Simulation summary

We ran PBEsol on Ru45Si30O25 with an amorphous structure (from a melt-quench simulation) (remark: its elements have begun to separate, so it may depend on the cell's size; a learned potential made the glass) and found that its minimum O–O pair distance r_min is 2.38 Å, its shortest O–Si nearest-neighbor distance is 1.58 Å, its shortest O–Ru nearest-neighbor distance is 1.89 Å, its minimum Si–Si pair distance r_min is 2.36 Å, its shortest Si–Ru nearest-neighbor distance is 2.22 Å and its minimum Ru–Ru pair distance r_min is 2.35 Å.